Simulation summary

* scheelite ZrGeO4(001) on top of orthorhombic ScAlO3(100): r2SCAN+rVV10 ideal work of separation (W_sep) 1.56 J/m², shortest nearest-neighbor distance across the interface 1.92 angstrom, interface dipole Δ 0.140 eV
* P213 CoSi(110) on C2/m Hf2Te(100): r2SCAN+rVV10 ideal work of separation (W_sep) 2.03 J/m², shortest nearest-neighbor distance across the interface 2.56 angstrom, ΔΦ (CoSi relative to Hf2Te) 1.07 eV
* antifluorite Rh2P(110) on top of palmierite-type Ba3V2O8(01-12): r2SCAN+rVV10 (remark: this method failed a lab check: work of separation) ideal work of separation (W_sep) 0.795 J/m²
* cubic KHgF3(100) on top of cubic BaSnO3(100): r2SCAN+rVV10 ideal work of separation (W_sep) 1.82 J/m², shortest nearest-neighbor distance across the interface 1.98 angstrom, interface dipole Δ 0.569 eV
* Pm-3m LaZn(110) on Imma Zn2SnO4(001) [spinel (100)]: r2SCAN+rVV10 (remark: this method failed a lab check: work of separation) ideal work of separation (W_sep) 2.95 J/m²
* fcc Co(100) on top of orthorhombic ZrGe2(010): r2SCAN+rVV10 ideal work of separation (W_sep) 3.54 J/m², shortest nearest-neighbor distance across the interface 2.49 angstrom, ΔΦ (Co relative to ZrGe2) 0.865 eV
* tetragonal Mo5Ge3(100) on top of orthorhombic Sr2Si(100), lattice match 2: r2SCAN+rVV10 (remark: this method failed a lab check: work of separation) ideal work of separation (W_sep) 1.67 J/m²
* antifluorite K2Te(110) on top of rhombohedral RbErS2(10-14): r2SCAN+rVV10 ideal work of separation (W_sep) 0.338 J/m², shortest nearest-neighbor distance across the interface 3.13 angstrom, interface dipole Δ -0.0526 eV
* Pnnm PtGe2(110) on P4/nmm LaCuOSe(100), fit 4: r2SCAN+rVV10 (remark: this method failed a lab check: work of separation) ideal work of separation (W_sep) 0.908 J/m²
* stack of two Nb3IrS8 monolayers: r2SCAN+rVV10 (remark: this method failed a lab check: work of separation) work of adhesion (Wad) 0.353 J/m²
* P42/mnm MnO2(100) on R3m CsGeI3(11-20): r2SCAN+rVV10 ideal work of separation (W_sep) 0.409 J/m², shortest nearest-neighbor distance across the interface 2.83 angstrom, interface dipole Δ 1.24 eV
* orthorhombic Pd3Te2(010) on top of cubic YNiBi(110): r2SCAN+rVV10 (remark: this method failed a lab check: work of separation) ideal work of separation (W_sep) 1.95 J/m²
* face-centered cubic Al(111) on top of orthorhombic Ni2Si(100): r2SCAN+rVV10 ideal work of separation (W_sep) 3.56 J/m², shortest nearest-neighbor distance across the interface 2.30 angstrom, ΔΦ (Al relative to Ni2Si) -0.433 eV
* monoclinic LuNbO4(010) on top of bixbyite Lu2O3(100): r2SCAN+rVV10 ideal work of separation (W_sep) 1.86 J/m², shortest nearest-neighbor distance across the interface 2.13 angstrom, interface dipole Δ 0.112 eV
* anti-K2NiF4-type Ca4P2O(001) on top of tetragonal InGaAs2(100) [zincblende (110)]: r2SCAN+rVV10 ideal work of separation (W_sep) 0.692 J/m², shortest nearest-neighbor distance across the interface 2.60 angstrom, interface dipole Δ -1.40 eV
* F-43m CdTe(100) on Fm-3m CdO(100): r2SCAN+rVV10 ideal work of separation (W_sep) 0.715 J/m², shortest nearest-neighbor distance across the interface 2.25 angstrom, interface dipole Δ 0.509 eV
* α-Ti3AlC2(0001) on top of cubic InSb(111)B, lattice match 2: r2SCAN+rVV10 (remark: this method failed a lab check: work of separation) ideal work of separation (W_sep) 3.29 J/m²
* full-Heusler Co2FeAl(110) on top of cubic SrTiO3(100), lattice match 3: r2SCAN+rVV10 (remark: this method failed a lab check: work of separation) ideal work of separation (W_sep) 1.76 J/m²
* orthorhombic ScGe(010) on top of rhombohedral BaTiO3(11-20): r2SCAN+rVV10 (remark: this method failed a lab check: work of separation) ideal work of separation (W_sep) 1.49 J/m²
* bct In(101) on top of hexagonal ScB2(10-11): r2SCAN+rVV10 ideal work of separation (W_sep) 1.74 J/m², shortest nearest-neighbor distance across the interface 2.35 angstrom, ΔΦ (In relative to ScB2) 0.122 eV
* B1 LaBi(100) on top of orthorhombic TlF(100): r2SCAN+rVV10 (remark: this method failed a lab check: work of separation) ideal work of separation (W_sep) 0.475 J/m²
* I-42d AgGaSe2(101) on I-42d CuInSe2(101): r2SCAN+rVV10 ideal work of separation (W_sep) 1.09 J/m², shortest nearest-neighbor distance across the interface 2.41 angstrom, interface dipole Δ 0.0960 eV
* hexagonal Zr(0001) on top of fcc Cu(111): r2SCAN+rVV10 ideal work of separation (W_sep) 3.69 J/m², shortest nearest-neighbor distance across the interface 2.54 angstrom, ΔΦ (Zr relative to Cu) -0.637 eV
* hexagonal BN(0001) on top of cubic SrCl2(111): r2SCAN+rVV10 ideal work of separation (W_sep) 0.214 J/m², shortest nearest-neighbor distance across the interface 3.24 angstrom, interface dipole Δ -0.270 eV